PBE+rVV10L gives a (100) surface slab of Ni5Pd (t_film ≈ 8 Å, surface ∥ parent {110}_cubic) a WF of 4.63 eV. DFT-PBE predicts that Te substituting for I in Ta2Se8I [I422] (1 in 4) (remark: doubtful: it includes the strain energy of another functional's geometry) has a substitutional energy of 1.35 eV.